According to HSE06 hybrid DFT, W_Si near the SiO2/Si3N4 interface (1.2 Å into the amorphous SiO2 from interface 2, at a site bonded to 1 N + 3 O, Fermi level at the VBM of amorphous Si3N4, against bcc W and Si) (remark: one site in one model; includes a wider rearrangement of the stack; a hybrid's energy for a metal is a doubtful reference; not checked against measurements) has a formation energy (charge -1) of 8.00 eV.

At the HISS level, P vacancy (V_P) near the heterojunction of pseudomorphic In0.5Ga0.5P with GaAs(001) (6.3 Å into the In0.5Ga0.5P from interface 1, at a site bonded to 2 Ga + 2 In, Fermi level at the VBM of GaAs, against black P) (remark: one site in one model; not checked against measurements) shows a formation energy (charge +1) of 2.29 eV, a formation energy (charge 0) of 3.35 eV, a formation energy (charge -1) of 4.54 eV and a formation energy (charge -2) of 6.06 eV.

At the rev-vdW-DF2 level, SiIOCH(CH3)2/Ti5Si3(0001) with mixed Si/Ti termination (remark: this method missed its lab check; the program warned about an electronic state) shows a formation energy (against CH4(g), H2O(g), SiH4(g), HI(g) and H2(g)) of -2.01 eV.

At the r²SCAN+rVV10 level, a near-interfacial O_i defect in the a-HfO2/single-layer MoS2 heterostructure (3.7 Å into the amorphous HfO2 from interface 2, bonded to 1 Hf + 1 O at charge +1, bonded to 3 Hf at charge -2, Fermi level at the VBM of monolayer MoS2, against O2 molecules) (remark: one site in one model; its depth differs with its charge; not checked against measurements) shows a formation energy (charge +1) of 1.10 eV and a formation energy (charge -2) of 2.37 eV.